Computed values

V3O4 (I41md, #109) by r2SCAN+U -> calculated density 4.77 g/cm³, energy relative to the most stable decomposition products -10 meV/atom
vanadium pentoxide (V2O5) (C2, #5) by r2SCAN -> calculated density 2.27 g/cm³, energy relative to the most stable decomposition products 46 meV/atom, E_coh 5.79 eV per atom; vs experiment: V2O5 (orthorhombic, Pmmn): cohesive energy 3802 kJ/mol (atomization energy at 0 K); V2O5 (shcherbinaite, Pmmn): density 3.36 g/cm³ (synthetic)
Mn2(CN2)N (R-3m, #166) by r2SCAN -> calculated density 4.43 g/cm³, energy relative to the most stable decomposition products 65 meV/atom, E_coh 5.08 eV per atom, density of states at the Fermi level 0.18 per eV per atom
La2CCl2 (P-3m1, #164), spin polarisation off by PBE -> calculated density 4.15 g/cm³, E_coh 5.24 eV per atom
LiAlO2 (P41212) by r2SCAN -> calculated density 2.63 g/cm³, energy relative to the most stable decomposition products 14 meV/atom; vs experiment: density 2.55 g/cm³ (γ)
thallium(III) fluoride (TlF3) (C2, #5), spin polarisation off by r2SCAN+rVV10 -> calculated density 8.76 g/cm³, E_coh 3.24 eV per atom; vs experiment: TlF3 (Pnma): density 8.7 g/cm³ (293 K)
spinel Li2MnCl4 by r2SCAN+U -> calculated density 2.41 g/cm³, energy relative to the most stable decomposition products 28 meV/atom
Cu2MgO4 (R-3m, #166) by r2SCAN+rVV10 -> calculated density 5.33 g/cm³, energy relative to the most stable decomposition products 175 meV/atom, E_coh 4.24 eV per atom
SrMn2O4 (Ama2, #40) by r2SCAN+rVV10 -> calculated density 5.38 g/cm³, energy relative to the most stable decomposition products 42 meV/atom, E_coh 5.36 eV per atom
MnVO3F3 (R3, #146) by PBEsol -> calculated density 3.90 g/cm³
MnAuSn2 (P-3m1, #164) by r2SCAN -> calculated density 9.24 g/cm³, energy relative to the most stable decomposition products 84 meV/atom, E_coh 3.40 eV per atom, density of states at the Fermi level 0.36 per eV per atom
WO2Cl2 (Fmm2) by r2SCAN+rVV10 -> calculated density 4.62 g/cm³, energy relative to the most stable decomposition products -17 meV/atom, E_coh 5.16 eV per atom; vs experiment: WO2Cl2 (orthorhombic): density 4.67 g/cm³ (298 K)